Calculated properties

Compound; System; Functional; Remark; Net Si growth per cycle (400 °C) [atoms/nm²]; Net Ti growth per cycle (400 °C) [atoms/nm²]
thermal ALD of Ti5Si3 on Si/Ti-terminated Ti5Si3(0001) from Ti(N(CH3)2)2Cl2, then SiH3N(CH3)2; doses: 10 Pa for 2 s then 100 Pa for 10 s, with 5 s purges; a mean-field microkinetic model on RPBE//rev-vdW-DF2 (worse than guessing on published processes); "this model missed its lab check; growth from the precursor alone may be false; the model has no sink for the precursor's carbon, so any that stays limits growth; no growth of Ti5Si3; that may be false, as this functional puts deposition too far uphill; the precursor alone deposits more if its residues can form a compound"; 0.064; 0.032